Calculated properties

PBEsol gives As on the Si site at the (103)[010] symmetric tilt grain boundary in C11b MoSi$_{2}$ (areal solute density 1/0.99 nm⁻²) (remark: not checked against measurements) an energy change on moving the solute from a substitutional site in bulk MoSi$_{2}$ to the most stable segregation site of -0.09 eV.